Crystal & Space group & Method & Result \\
\hline
Rb$_{3}$Y$_{3}$ThTe$_{8}$ & R$\bar{3}$m & r²SCAN+rVV10 & mean net atomic charge of Rb from Bader analysis 0.79 e; mean net atomic charge of Y from Bader analysis 1.88 e; mean net atomic charge of Th from Bader analysis 2.07 e; mean net atomic charge of Te from Bader analysis -1.26 e \\
Ni$_{15}$ZnSn$_{4}$ & P4/mmm & r2SCAN & number of 5p electrons per tin atom in filled states 3.0; normalized first moment of the occupied Sn 5p projected density of states about E$_{F}$ -4.54 eV \\
NaAc$_{2}$TaS$_{6}$ & R$\bar{3}$ & HSE06 & theoretical smallest direct band-gap energy E$_{g}$,dir 1.92 eV; theoretical E$_{g}$ (with SOC) 1.86 eV; theoretical minimum direct band gap with spin-orbit coupling 1.90 eV \\
Tl$_{2}$F$_{5}$ & C2/c & HSE06 & theoretical E$_{g}$ (with SOC) 0.00 eV \\
Zr4GaC2As & P-6m2 & r2SCAN & main component V$_{zz}$ of the EFG tensor at Ga -16.9 ×10²¹ V/m²; asymmetry parameter of the electric field gradient at Ga 0.00; absolute value of the nuclear quadrupole coupling constant of gallium 69.8 MHz; highest pure quadrupole resonance frequency of gallium 34.9 MHz; main component V$_{zz}$ of the EFG tensor at C 0.13 ×10²¹ V/m²; asymmetry parameter of the electric field gradient at C 0.00 \\
Ba$_{3}$Ga$_{2}$Si$_{2}$ & Immm & r2SCAN & DOS(E$_{F}$) 0.35 per eV per atom \\
RbKReH$_{9}$ & Pnma & r2SCAN & main component V$_{zz}$ of the EFG tensor at Rb -4.26 ×10²¹ V/m²; asymmetry parameter of the electric field gradient at Rb 0.08; absolute value of the nuclear quadrupole coupling constant of rubidium 13.7 MHz; highest pure quadrupole resonance frequency of rubidium 6.87 MHz; main component V$_{zz}$ of the EFG tensor at K 0.34 ×10²¹ V/m²; asymmetry parameter of the electric field gradient at K 0.05 \\
HgS2O6F2 & P-3 & r²SCAN+rVV10 & energy separation between the two highest valence bands 0.16 eV \\
C$_{14}$H$_{10}$O$_{6}$U & C2/m & r²SCAN+rVV10 & formation enthalpy -0.6 eV/atom \\
CaCdSn & P$\bar{6}$2m & r2SCAN & optical absorption per unit volume of a small spherical particle in water between 400 and 700 nm 12 μm²/μm³; optical absorption per unit volume of a small spherical particle in water between 700 and 1350 nm 1.6 μm²/μm³ \\
Ir$_{3}$Te$_{2}$Se$_{4}$ & C2/m & r2SCAN & Im ε$_{inter}$ at ħω = 3 eV 21; Im ε$_{inter}$ at ħω = 5 eV 9.1 \\
CaVMoO6 & Cc & r²SCAN+U & elastic stiffness constant C$_{46}$ -17.4 GPa \\